DFT results

Calculations on the band of the antisymmetric N-C stretch of CH2 bonded to C and N (mixed with the skeletal bend at CH2 bonded to two C; one mode per cell) at the reacting site after the step O-H* + SiMe3(NC4H8) → O-SiMe2(NC4H8)* + CH4 on α-cristobalite SiO2(101) surface with 4.9 single silanol groups per nm² (A_cell = 1.6 nm²) with r2SCAN+rVV10 (remark: the product may have lower forms) yield a bond length averaged over the stretching bonds of 1.480 Å, an axial component of the bond's Cartesian interatomic force constant of 15.6 eV/Å² and a contribution of the assigned motion to the band of 47 %.